Computed values

Fe2Ga in P-3m1 by GGA-PBEsol → magnetic moment 1.47 μB per atom
ZrCrSb in Pnma, +1.6% uniaxial strain along [010] by PBEsol+SOC → magnetic moment 0.00 μB per atom
EuZnSbF in P4/nmm by v2-sregTM → magnetic moment 1.74 μB per atom
RbAgRuCl6 in P312 by r²SCAN → magnetic moment 0.22 μB per atom
MnIrCoPb in F-43m, fixed MnIrCoGe cell by optB88-vdW → magnetic moment 1.25 μB per atom
FeSbO4 in C2 by mBEEF → magnetic moment 0.00 μB per atom
Sc2FeCo3 in R-3m, biaxially strained by -0.8% in the (0001) plane by WC → magnetic moment 0.44 μB per atom
Mg2Cu5O7 in Imm2 by GGA-PBEsol → magnetic moment 0.10 μB per atom
CrAlF6 in P4/mmm, spins up-up-down by r²SCAN → magnetic moment 0.12 μB per atom
MoRu4Co3 in Cmm2, pressure: 3 GPa by OFR2 → magnetic moment 0.31 μB per atom
Fe7Co2Al3 in C2/m by v2-sregTM → magnetic moment 1.36 μB per atom
YbMn2Ge2 in I4/mmm, +1.6% biaxial strain in the (001) plane by SCAN+rVV10 (remark: not the ground state; 4f moments left out) → magnetic moment 1.56 μB per atom
Ni2SiO4 in Fd-3m, at 10 GPa by mBJ → magnetic moment 0.57 μB per atom
V2ZrS4Te2 in P-3m1, fixed Hf2ZrS4Te2 cell by LDA → magnetic moment 0.26 μB per atom
H4Pb2CuO4I2 in P4mm by r²SCAN → magnetic moment 0.08 μB per atom
Ni4Au3 in I4/mmm by BEEF-vdW (remark: doubtful: it relaxed to a cell whose proportions differ from the given one's by over 8%) → magnetic moment 0.29 μB per atom
VFeIrNi in Pmmm, +1% (001) biaxial strain, out-of-plane dimension fixed by HLE17 (remark: doubtful) → magnetic moment 0.31 μB per atom
Y2Fe3CoGe4 in C222 by r²SCAN → magnetic moment 0.75 μB per atom
TaRuAgO6 in P312 by rMS-RPBEl → magnetic moment 0.22 μB per atom
Mn2NiGaN in P4/mmm by LDA → magnetic moment 0.58 μB per atom
SrCaRu2O6 in P4/mmm by mTASK → magnetic moment 0.43 μB per atom
TiAg8 in I4/mmm by HSE12 → magnetic moment 0.22 μB per atom
HoMg2 in Fd-3m by PBEsol+SOC → magnetic moment 1.15 μB per atom
SrTi2HfO6 in P-6m2 by r²SCAN (remark: doubtful: the run may have ended in a false, metastable or unconverged electronic or spin state) → magnetic moment 0.18 μB per atom